Calculated properties

KNa13LaTcSi4O20 in P1 / G0W0 from HSE06 / G0W0 offset of the lowest direct gap above the band gap (HSE06 starting point): 0.00 eV